Simulation summary

formula  case  theory  remark  gas-phase electronic contribution to the activation free energy at 25 °C [kJ/mol]  implicit solvation term in ΔG‡ (25 °C) [kJ/mol]  zero-point correction to the Gibbs free energy barrier at 25 °C [kJ/mol]  finite-temperature enthalpy correction to the Gibbs free energy barrier (without ZPVE) at 25 °C [kJ/mol]  contribution of the entropy of activation to ΔG‡ at 25 °C (−TΔS‡) [kJ/mol]
the aqueous cleavage of the Si-O bond of Si(OSiH3)F2-OSiH3 (a cluster model of SiO2) by two HF  3 further explicit waters, etchant at 1 mol/L, its parts already together, associative path  ωB97M-V/SMD//B3LYP-D4  this method missed its lab check  -11.4  -11.3  11.3  -0.7  59.8
the aqueous cleavage of the Si-O bond of Si(OH)2F-OSiH3 (a cluster model of SiO2) by two HF  3 further explicit waters, etchant at 1 mol/L, its parts already together, associative path  ωB97M-V/SMD//B3LYP-D4  this method missed its lab check  -28.5  2.5  14.4  -3.3  61.8
aqueous Si(OSiH3)F2-OSiH3 + H2PO4⁻ reaction (Si–O cleavage, SiO2 cluster model)  explicit solvation by 3 further H2O, 1 mol dm⁻³ etchant, by an associative mechanism  ωB97M-V/SMD//B3LYP-D4  this method missed its lab check  -148.5  116.7  7.1  -3.6  66.8
aqueous oxidation of the Si-Si bond of Si(OH)-Si at a corner of a ten-atom cage cut from silicon and capped with H, as on a (111) face (a cluster model of silicon) by peracetic acid  extra explicit H2O: 3, etchant: 1 mol/L, reaction type: multistep oxidation  ωB97M-V/SMD//B3LYP-D4  this method missed its lab check  19.8  5.0  3.6  -1.9  62.3
aqueous cleavage of the B-O bond of B(OH)2-OSi(OH)3 (a cluster model of borosilicate glass) by HF2⁻ with NH4⁺  extra explicit H2O: 3, etchant: 1 mol/L, preassociated, mechanism: associative  ωB97M-V/SMD//B3LYP-D4  this method missed its lab check  -22.6  -11.5  13.5  -5.5  65.7
Ge–S bond scission in GeH2(OH)-SGeH3, a molecular model of GeS2, via acidic hydrolysis with H3O⁺ in water  3 extra explicit H2O, [etchant] = 1 M, direct route, no adduct  ωB97M-V/SMD//B3LYP-D4  this method missed its lab check; probably too high, as the hydronium must stay beside the bond  18.0  30.8  -0.9  -2.6  59.2
aqueous cleavage of the Si-O bond of Si(OH)2-O in the ring Si(OH)2O(Si(OH)2O) (a cluster model of strained SiO2) by HF2⁻  explicit solvation by 3 further H2O, 1 mol dm⁻³ etchant, by an associative mechanism  ωB97M-V/SMD//B3LYP-D4  this method missed its lab check  -30.4  42.7  -1.7  -3.0  9.0
aqueous cleavage of the Hf-O bond of Hf(OH)3-OTi(OH)3 (a cluster model of doped or mixed HfO2) by water  hydrolytic cleavage in neat water with 3 additional explicit waters  ωB97M-V/SMD//B3LYP-D4  this method missed its lab check; the metal has fewer neighbors than in many solids, so may react far more easily than its film; the metal may hold too few waters; ωB97M-V's barriers on metals are below measured ones; forms with a further bridge, which can be much lower, were left out  69.1  4.1  -1.4  -4.9  9.5
aqueous-phase rupture of the Ta–O linkage in TaO(OH)2-OTaO(OH)2, a cluster mimicking Ta2O5, by HF2⁻ in the presence of NH4⁺  explicit solvation by 3 extra waters, 1 molar etchant in preassociated form, bond from metal to entering group formed first  ωB97M-V/SMD//B3LYP-D4  this method missed its lab check; rough, as its top isn't a saddle; the metal has fewer neighbors than in many solids, so may react far more easily than its film; the metal may hold too few waters; ωB97M-V's barriers on metals are below measured ones; forms with a further bridge, which can be much lower, were left out  104.0  -31.8  -0.6  0.3  -2.7
splitting of the germanium–hydrogen bond of GeH(SiH3)(OH)–H (a cluster mimicking SiGe) by the OH⁻ anion in water  explicit solvation by 3 further H2O, 1 mol dm⁻³ etchant, by an associative mechanism  ωB97M-V/SMD//B3LYP-D4  this method missed its lab check; rough, as its top isn't a saddle; ωB97M-V's barriers for Ge and SiGe are far above those from measured etch rates  9.6  29.2  4.9  -3.3  59.2
oxidative reaction of H2O2 with the Si–H bond of Si(SiH3)(SnH3)(OH)–H (a molecular model of SiGeSn) in aqueous medium  oxidation in a single elementary step, 1 molar etchant, 3 more waters included explicitly  ωB97M-V/SMD//B3LYP-D4  this method missed its lab check; B3LYP-D4 and ωB97M-V disagree, so the saddle may be misplaced; a lower path may exist; probably too high, as this functional overestimates saddles with a long O-O bond  67.5  48.8  -5.7  0.3  51.2
Ge-S bond breaking by HBr(aq) in GeS2 modeled as a GeH2(OH)-SGeH3 cluster  with 3 extra waters treated explicitly, 1 mol L⁻¹ preassembled etchant, direct pathway involving no adduct  ωB97M-V/SMD//B3LYP-D4  this method missed its lab check  -36.2  70.4  -8.6  4.9  43.1
the aqueous cleavage of the Si-N bond of Si(NH2)3-NH2 (a cluster model of silicon nitride) by HF with H3PO4  3 further explicit waters, etchant at 1 mol/L, its parts already together, associative path  ωB97M-V/SMD//B3LYP-D4  this method missed its lab check; ωB97M-V's Si-N barriers are far below those from measured etch rates  72.4  51.7  -12.0  1.5  -5.5
water attack on cluster-modeled SiO2 (Si(OH)3-OSiH3) with Si-O bond rupture in aqueous solution  no further explicit waters, etchant at 1 mol/L, associative path  ωB97M-V/SMD//B3LYP-D4  this method missed its lab check  93.0  17.6  2.9  -5.4  34.8
the aqueous cleavage of the Si-N bond of Si(NHSiH3)F2-NHSiH3 (a cluster model of silicon nitride) by OH⁻  3 further explicit waters, etchant at 1 mol/L, associative path  ωB97M-V/SMD//B3LYP-D4  this method missed its lab check; ωB97M-V's Si-N barriers are far below those from measured etch rates  88.0  -21.0  -12.7  -1.6  2.3
In-P bond breaking by HCl(aq) in InP modeled as an In(OH)2(H2O)-PH2 cluster  explicit solvation by 3 extra waters, 1 molar etchant in preassociated form, bond from metal to entering group formed first  ωB97M-V/SMD//B3LYP-D4  this method missed its lab check; the metal has fewer neighbors than in many solids, so may react far more easily than its film; the metal may hold too few waters; ωB97M-V's barriers on metals are below measured ones  117.6  -17.7  -11.7  -3.8  9.6
Sc–O bond cleavage in ScF2(H2O)-OSc(OH)2(H2O) (a cluster model of Sc2O3) by F⁻ in aqueous solution  3 extra explicit H2O, [etchant] = 1 M, incoming ligand coordinates to the metal first  ωB97M-V/SMD//B3LYP-D4  this method missed its lab check; the metal has fewer neighbors than in many solids, so may react far more easily than its film; the metal may hold too few waters; ωB97M-V's barriers on metals are below measured ones; forms with a further bridge, which can be much lower, were left out  53.6  2.4  -2.3  -1.9  3.0
the aqueous cleavage of the Hf-O bond of Hf(OH)3-OTi(OH)3 (a cluster model of doped or mixed HfO2) by H3PO4  3 further explicit waters, etchant at 1 mol/L, a path on which the metal first binds the new group  ωB97M-V/SMD//B3LYP-D4  this method missed its lab check; the metal has fewer neighbors than in many solids, so may react far more easily than its film; the metal may hold too few waters; ωB97M-V's barriers on metals are below measured ones; forms with a further bridge, which can be much lower, were left out  120.1  -38.5  0.7  -4.1  7.6
aqueous Si–N bond cleavage in Si(NHSiH3)2(OH)-NHSiH3 (Si3N4 cluster model) by H2O with the assistance of NH3  explicit solvation by 3 further H2O, 1 mol dm⁻³ etchant, by an associative mechanism  ωB97M-V/SMD//B3LYP-D4  this method missed its lab check; ωB97M-V's Si-N barriers are far below those from measured etch rates  -17.3  11.3  11.9  -6.4  71.1
wet-chemical oxidation of the Si-H bond in a SiH(SiH3)2-H cluster representing silicon by aqueous HO2⁻  extra explicit H2O: 3, etchant: 1 mol/L, reaction type: multistep oxidation  ωB97M-V/SMD//B3LYP-D4  this method missed its lab check; probably too high, as this functional overestimates saddles with a long O-O bond  -35.6  70.8  1.1  1.6  47.6
the aqueous oxidation of the Ge-Si bond of Ge(SiH3)F2-SiH3 (a cluster model of SiGe) by H2O2  3 further explicit waters, etchant at 1 mol/L, multistep oxidation  ωB97M-V/SMD//B3LYP-D4  this method missed its lab check; ωB97M-V's barriers for Ge and SiGe are far above those from measured etch rates  34.0  -5.1  -2.1  1.0  46.3
Si-N bond scission by aqueous H3PO4 in Si(OH)3-NHSi(OH)3 (a model cluster for Si3N4)  explicit solvation by 3 further H2O, 1 mol dm⁻³ etchant, by an associative mechanism  ωB97M-V/SMD//B3LYP-D4  this method missed its lab check; ωB97M-V's Si-N barriers are far below those from measured etch rates  -161.8  104.3  22.6  -10.0  79.1
Si–N bond cleavage by aqueous OH⁻ in the silicon nitride cluster model Si(NH2)3-NHSiH3  explicit solvation by 3 further H2O, 1 mol dm⁻³ etchant, by an associative mechanism  ωB97M-V/SMD//B3LYP-D4  this method missed its lab check; ωB97M-V's Si-N barriers are far below those from measured etch rates  -38.2  27.2  14.7  -8.2  71.4
Ge–H bond-breaking reaction between the HF2⁻ anion and the Ge model cluster GeH(GeH3)(OH)-H with water as solvent  3 extra explicit H2O, [etchant] = 1 M, direct route, no adduct  ωB97M-V/SMD//B3LYP-D4  this method missed its lab check; ωB97M-V's barriers for Ge and SiGe are far above those from measured etch rates  9.5  51.0  3.1  -0.1  54.0
aqueous Si(OH)3-OSi(OH)F2 + HF2⁻ reaction (Si–O cleavage, SiO2 cluster model)  explicit solvation by 3 further H2O, 1 mol dm⁻³ etchant, by an associative mechanism  ωB97M-V/SMD//B3LYP-D4  this method missed its lab check  -142.2  97.1  14.3  -5.3  65.6
the aqueous cleavage of the Ti-O bond of Ti(OH)3-OTi(OH)3 (a cluster model of TiO2) by HF  3 further explicit waters, etchant at 1 mol/L, a path on which the metal first binds the new group  ωB97M-V/SMD//B3LYP-D4  this method missed its lab check; the metal has fewer neighbors than in many solids, so may react far more easily than its film; the metal may hold too few waters; ωB97M-V's barriers on metals are below measured ones; forms with a further bridge, which can be much lower, were left out  96.9  -48.2  -3.4  -4.6  7.5
aqueous cleavage of the Sn-O bond of Sn(OH)3-OGa(OH)2(H2O) (a cluster model of an oxide of In, Ga, Zn or Sn, such as IGZO or ITO) by oxalic acid  3 extra explicit H2O, [etchant] = 1 M, incoming ligand coordinates to the metal first  ωB97M-V/SMD//B3LYP-D4  this method missed its lab check; the metal has fewer neighbors than in many solids, so may react far more easily than its film; the metal may hold too few waters; ωB97M-V's barriers on metals are below measured ones; forms with a further bridge, which can be much lower, were left out  112.6  -51.6  -5.7  -2.2  3.0
the aqueous cleavage of the Ga-Sb bond of Ga(OH)2(H2O)-SbH2 (a cluster model of GaSb) by HCl  3 further explicit waters, etchant at 1 mol/L, its parts already together, a path on which the metal first binds the new group  ωB97M-V/SMD//B3LYP-D4  this method missed its lab check; the metal has fewer neighbors than in many solids, so may react far more easily than its film; the metal may hold too few waters; ωB97M-V's barriers on metals are below measured ones  147.0  -30.0  -17.0  -1.2  2.3
Si–N bond cleavage in the silicon oxynitride cluster model Si(OSiH3)2(NH2)-NHSiH3 by H3PO4 in aqueous solution  explicit solvation by 3 further H2O, 1 mol dm⁻³ etchant, by an associative mechanism  ωB97M-V/SMD//B3LYP-D4  this method missed its lab check; probably overstates the barrier, as another protonated group would leave first; ωB97M-V's Si-N barriers are far below those from measured etch rates  73.6  -44.1  -7.4  -2.3  4.0
silicon–hydrogen bond cleavage by the OH⁻ ion in water for silicon modeled as a SiH(SiH3)2-H cluster  no further explicit waters, etchant at 1 mol/L, associative path  ωB97M-V/SMD//B3LYP-D4  this method missed its lab check; with so few waters the separated reactants lie too high, so the etchant seems too reactive  64.5  -22.6  -5.2  -3.3  7.2
Sc–O bond scission in ScF2(H2O)-OSc(OH)2(H2O), a molecular model of Sc2O3, via acidic hydrolysis with H3O⁺ in water  1 M etchant, +3 explicit H2O, hydrolytic cleavage  ωB97M-V/SMD//B3LYP-D4  this method missed its lab check; the metal has fewer neighbors than in many solids, so may react far more easily than its film; the metal may hold too few waters; ωB97M-V's barriers on metals are below measured ones; forms with a further bridge, which can be much lower, were left out  58.3  -6.8  0.9  -5.5  10.6
Ga-O bond breaking by HCl(aq) in Ga2O3 modeled as a GaF2(H2O)-OGa(OH)2(H2O) cluster  explicit solvation by 3 extra waters, 1 molar etchant in preassociated form, bond from metal to entering group formed first  ωB97M-V/SMD//B3LYP-D4  this method missed its lab check; the metal has fewer neighbors than in many solids, so may react far more easily than its film; the metal may hold too few waters; ωB97M-V's barriers on metals are below measured ones; forms with a further bridge, which can be much lower, were left out  76.5  -42.5  0.8  -5.5  12.7